Simulation summary

Crystal & Case & Method & Remark & Mean effective coordination number of Ba & Mean bond length of Ba [Å] & Mean Bader charge of Ba [e] & Shortest distance from Ba to O vacancy [Å] & Mean change in the bond vectors far from the dopants [Å] \\
\hline
a free-standing (110) film of 6 cation layers cut from rutile (P42/mnm) TiO2 & 2×1 cell, bare, doped with 1 Ba for Ti and 1 O vacancy per 38 Å² cell, dopants in the second cation layer & r2SCAN+rVV10 & not checked against measurements & 10.4 & 2.820 & 1.63 & 0.32 & 0.05 \\